Formula  Space group  System  Theory  Remark  Result
Ni-Au-Ag compound NiAu4Ag  P4/mmm, no. 123  (101) surface, 11.1 Å film  HSE06  doubtful: it includes the strain energy of another functional's geometry  E_surf 1.17 J/m^2
Nb-Pt compound Nb2Pt3  Immm, no. 71  (001) surface, 14.2 Å film  HSE06  -  vacuum work function 5.35 eV